tetragonal HgBeTe2 (space group P-4m2, tetragonal) by r2SCAN+rVV10 → mean Bader charge (Hg) 0.15 e, mean Bader charge (Be) 1.55 e, mean Bader charge (Te) -0.85 e
cubic Sr2Au6Si (space group Fm-3m, cubic) by DFT-r2SCAN → field gradient Vzz (Sr) 0.00 ×10²¹ V/m², field gradient Vzz (Si) 0.00 ×10²¹ V/m²